Calculated properties

At the GGA-PBEsol level, the band of the Hf-O stretch of OH bonded to Hf (mixed with the motion of the slab's own bonds; Hf-O stretch of O bonded to Hf and Si; 2 modes per cell) at the reacting site after the step O-HfI3* + H2O → O-HfI2(OH)* + HI (earlier: HfI4 binds at O-H and loses I as HI) on hydroxylated (101) face of α-cristobalite SiO2 with 4.9 OH nm⁻² present as single silanols (1.6 nm² supercell) (remark: such values missed their lab check in r2SCAN+rVV10; the product may have lower forms; less sure, as it couples to atoms that were held) shows an ω_harm (intensity-weighted mean) of 577 cm^-1.